Computed values

crystal & symmetry & system & theory & remark & surface energy [J/m2] \\
\hline
LaGaAl3 & #107 & (100) facet, 6.4 Å film & r2SCAN+rVV10+SOC & doubtful: it includes the strain energy of another functional's geometry & 1.12 \\
La2Cu2Ga & Immm & (100) surface, 6.4 Å film & DFT-r2SCAN & - & 1.00 \\
KCeSe4 & #125 & (100) facet, 6.3 Å film & DFT-r2SCAN & doubtful: it includes the strain energy of another functional's geometry & 0.49 \\
Bi5Sb7 & #8 & (010) facet, 6.6 Å film & MACE-MPA-0 (machine-learned potential) & - & 0.33 \\